Calculated properties

ScRhCoSi2 in I-4m2
functional: HSE
computed energy band gap: 0.00 eV